DFT results

compound & space group & method & calculated band gap [eV] \\
\hline
MnFe$_{2}$CoB$_{2}$ & Cmm2, No. 35 & DFT-r2SCAN & 0.00 \\